Calculated properties

| formula | space group | case | functional | result |
|---|---|---|---|---|
| PtSbSe (111) surface | P2_13 | terminated by a half-occupied layer of Se over Sb and, on the other side, terminated by a half-occupied layer of Se over 3 Sb | r2SCAN meta-GGA | γ_avg 0.76 J/m^2; average tensile surface stress (τ11 + τ22)/2 1.8 N/m |
| YCu2O4 | C2/c | (111) surface, ending in O over YO and, on the other side, ending in O over Cu | r2SCAN meta-GGA | γ_avg 1.38 J/m^2; energy of filled surface states above the top of the valence band 0.17 eV; average tensile surface stress (τ11 + τ22)/2 1.0 N/m |